Simulation summary

Compound  Space group  Theory  Result
Al4 La1 Pt1  Cmcm, No. 63  DFT-r2SCAN  lanthanum 5d occupation number per atom 2.5; barycentre of the filled part of the La 5d band referenced to the Fermi energy -2.48 eV; lanthanum 4f occupation number per atom 0.2; barycentre of the filled part of the La 4f band referenced to the Fermi energy -1.56 eV; platinum 5d occupation number per atom 9.0; barycentre of the filled part of the Pt 5d band referenced to the Fermi energy -4.63 eV
Ga2 Mg8 Sn1  C2/m, No. 12  DFT-r2SCAN  gallium 4s occupation number per atom 1.6; barycentre of the filled part of the Ga 4s band referenced to the Fermi energy -6.68 eV; gallium 4p occupation number per atom 3.9; barycentre of the filled part of the Ga 4p band referenced to the Fermi energy -2.60 eV; tin 5s occupation number per atom 1.8; barycentre of the filled part of the Sn 5s band referenced to the Fermi energy -7.77 eV
Cd1 O7 P2 Tl2  C2/c, No. 15  DFT-r2SCAN  thallium 6s occupation number per atom 1.9; barycentre of the filled part of the Tl 6s band referenced to the valence band edge Ev -2.33 eV; thallium 6p occupation number per atom 0.5; barycentre of the filled part of the Tl 6p band referenced to the valence band edge Ev -3.16 eV; cadmium 4d occupation number per atom 10; barycentre of the filled part of the Cd 4d band referenced to the valence band edge Ev -6.14 eV
Ir2 Si1 Y2  C2/c, No. 15  DFT-r2SCAN  yttrium 4d occupation number per atom 2.0; barycentre of the filled part of the Y 4d band referenced to the Fermi energy -2.82 eV; iridium 5d occupation number per atom 8.1; barycentre of the filled part of the Ir 5d band referenced to the Fermi energy -3.05 eV; silicon 3p occupation number per atom 2.9; barycentre of the filled part of the Si 3p band referenced to the Fermi energy -3.92 eV
Ag1 Ba1 S2 Sc1 Se1  Cmcm, No. 63  DFT-r2SCAN  silver 4d occupation number per atom 9.7; barycentre of the filled part of the Ag 4d band referenced to the valence band edge Ev -4.17 eV; barium 5p occupation number per atom 6.0; barycentre of the filled part of the Ba 5p band referenced to the valence band edge Ev -13.03 eV; scandium 3d occupation number per atom 1.6; selenium 4p occupation number per atom 5.0
Hf2 O12 P2 Se1  Cc, No. 9  DFT-r2SCAN  hafnium 5d occupation number per atom 1.7; barycentre of the filled part of the Hf 5d band referenced to the valence band edge Ev -4.06 eV; phosphorus 3p occupation number per atom 1.0; barycentre of the filled part of the P 3p band referenced to the valence band edge Ev -4.94 eV; selenium 4p occupation number per atom 1.3; barycentre of the filled part of the Se 4p band referenced to the valence band edge Ev -6.61 eV
WPd14Cu  P4/mmm  DFT-r2SCAN  tungsten 5d occupation number per atom 4.5; barycentre of the filled part of the W 5d band referenced to the Fermi energy -3.65 eV; palladium 4d occupation number per atom 9.3; barycentre of the filled part of the Pd 4d band referenced to the Fermi energy -2.74 eV; copper 3d occupation number per atom 9.7; barycentre of the filled part of the Cu 3d band referenced to the Fermi energy -2.10 eV
K3 Na2 Np1 O6  C2/m, No. 12  DFT-r2SCAN  oxygen 2p occupation number per atom 4.8; barycentre of the filled part of the O 2p band referenced to the valence band edge Ev -1.47 eV